Task: estimate the PBEsol result for the Si_{Ga} defect in Sc2ZrGa2 in P4/mbm (1 out of 12).
Answer: ΔE_sub -0.5 eV

Task: estimate the PBEsol result for the (101) surface of TaNb2Mo3 in P4/mmm (12.1 Å film).
Answer: WF 3.8 eV

Q: What does PET-OMat-S+D3(BJ) (machine-learned potential) give for Hg3STe2 in Cmc21?
A: The bulk modulus K is 44 GPa.

Task: estimate the PBEsol result for Y4Au4Si3Ge in Cm (remark: doubtful: the average over energy may be far from the value at the Fermi level itself, and can even change the other way).
Answer: DOS near EF (about ±0.4 eV) 0.453 states/eV per atom

Task: estimate the PBEsol result for the Cl_{S} defect in ordered Mg0.5Cd0.5S0.5Te0.5 in I212121 (1 out of 8).
Answer: ΔE_sub 0.5 eV

Task: estimate the r2SCAN+D3(BJ) result for aluminum diboride(11-20) in P6/mmm (film thickness 6.0 Å).
Answer: WF 4.9 eV

Task: estimate the HISS result for a (0001)-oriented film of Rh2Pd3 (t_film ≈ 11 Å, surface ∥ parent {111}_cubic, outermost Rh → Cu) (remark: doubtful).
Answer: WF 4.5 eV

Task: estimate the rev-vdW-DF2 result for a sheet of PuOI in P4/nmm (1 layer) (remark: doubtful).
Answer: WF 4.5 eV